{"formula": "InGaZnO4 quenched into the amorphous state at 270 K ps⁻¹", "case": "O atom (bonded to 1 In, 2 Ga and 1 Zn; 3.08 Å from the defect) at an O vacancy (charge 0; the missing O was bonded to 2 In and 1 Ga; nearest metals Ga at 1.6 Å, In at 1.7 Å, In at 2.5 Å, In at 3.5 Å and In at 3.5 Å)", "xc": "HSE06 on r2SCAN geometries", "remark": "such values missed their lab check; a learned potential made the glass", "quadrupole coupling C_Q of ¹⁷O [MHz]": -0.57}